Calculated properties

r2SCANh predicts that W8Sb16O47Se (P1) has a formation energy of -1.76 eV/atom.
r2SCAN+rVV10 gives Pt2AuSe6 (C2/m) a density of 9.46 g/cm³, an energy above competing phases of 54 meV/atom, a cohesive energy of 3.82 eV/atom and a states at Fermi level of 0.50 per eV per atom.